Simulation summary

With DFT (r2SCAN), we obtain for calcium tungsten oxide (space group I4₁/amd) a nearest-neighbour bond length d(W–O) of 1.78 angstrom and a nearest-neighbour bond length d(Ca–O) of 2.35 angstrom.
Calculations on Tl2UF6 (space group Immm) with r2SCAN+U yield a nearest-neighbour bond length d(U–F) of 2.21 angstrom and a nearest-neighbour bond length d(Tl–F) of 2.79 angstrom.
Calculations on Mg3PuZr2N6 (space group C2/m) with DFT (r2SCAN) yield a nearest-neighbour bond length d(Mg–N) of 2.22 angstrom, a nearest-neighbour bond length d(Zr–N) of 2.22 angstrom and a nearest-neighbour bond length d(Pu–N) of 2.30 angstrom.
Calculations on C₁₉H₁₅BrN₂O (space group P-1) with r2SCAN+rVV10 yield a nearest-neighbour bond length d(H–N) of 1.01 angstrom, a nearest-neighbour bond length d(H–O) of 1.04 angstrom, a nearest-neighbour bond length d(C–H) of 1.08 angstrom, a nearest-neighbour bond length d(C–N) of 1.30 angstrom, a nearest-neighbour bond length d(C–O) of 1.34 angstrom and a dNN(C–C) of 1.38 angstrom.